DFT results

At the PBEsol level, orthorhombic ordered Sn0.4Ge0.2Si0.4 [Imm2] shows a calculated band gap of 0.00 eV.